First-principles data

Q: What does r2SCAN+rVV10 give for the reaction Si-C + HCl → Si-Cl + H-C of one molecule with one Si-C bond in a-SiOCN containing 11 at.% H (Si40O40N18C10H14 cell) (at one 1.88 Å bond picked as typical, with the attacked Si bonded to 2 O, 1 N and 1 C, and the leaving C to 4 Si at angles of 105°, 111° and 122° to the bond) (remark: not checked against measurements; the glass is a bond-switching model)?
A: The E(pre-reaction complex) − E(empty glass) − E(free molecule) is -0.47 eV.